Calculations on the scission of the Si-N bond of SiH(OH)2-NHSiH3 (a Si3N4 model cluster) by H2PO4⁻ in aqueous solution (3 additional explicit H₂O, etchant at 1 mol L⁻¹, associative reaction path) with ωB97M-V/SMD//B3LYP-D4 (remark: this method missed its lab check) yield a ΔG(separated reactants → reactant complex) at 25 °C of 3.2 kJ/mol, a relative Gibbs energy of TS1 (Si-O formation, 25 °C, separated reactants taken as zero) of 58.0 kJ/mol, a ΔGIM relative to the sum of the isolated reactants (adduct intermediate, T = 25 °C) of 4.1 kJ/mol and a ΔG(separated reactants → product complex) at 25 °C of -24.4 kJ/mol.

With optB88-vdW//rev-vdW-DF2, we obtain for hydrogen loss from adsorbed SiH3Cl (SiH3Cl* → SiH2Cl* + H*) on the Si-terminated C54-TiSi2(111) slab carrying 3.7 preadsorbed N(CH3)2/nm² (lateral cell area: 1.36 nm²) (remark: the same calculation in rev-vdW-DF2 missed its lab check on clean surfaces' barriers; any barrier to entering the layer is left out; no saddle, as the path falls straight to the products) a maximum energy along the proposed reaction path, relative to the gas-phase reactant of -0.18 eV.

Calculations on a free-standing 0.93 nm diameter [001] nanowire of ZrSi2 (Cmcm) (15 atoms per repeat, as Zr5Si10) with r²SCAN (remark: this method missed its lab check on elements' work functions; partly reconstructed from the ideal cut; magnetic here, unlike the bulk, perhaps spuriously) yield a workfunction ϕ of 4.05 eV.

Calculations on an additional nickel atom in the amorphous Ta2O5 matrix (mean over the most stable site of each cell) with r²SCAN (remark: not checked against measurements; a learned potential made the glass) yield a (2+/3+) level relative to the valence band maximum of 0.58 eV, a (+/2+) level relative to the valence band maximum of 2.74 eV and a (0/+) level relative to the valence band maximum of 3.12 eV.